{"formula": "PbHgSTe", "sg": "Cm", "xc": "DFT (LDA)", "cell volume per atom [Å^3/atom]": 26.9}
{"formula": "Rb₂SnH₆", "sg": "Fm3̄m", "xc": "DFT (r2SCAN)", "cell volume per atom [Å^3/atom]": 17.3}
{"formula": "Sr₃AsBr₃", "sg": "Pm3̄m", "xc": "DFT (PBEsol)", "cell volume per atom [Å^3/atom]": 33.8}
{"formula": "TiSiO₄", "sg": "C222₁", "xc": "DFT (PBEsol)", "cell volume per atom [Å^3/atom]": 20.5}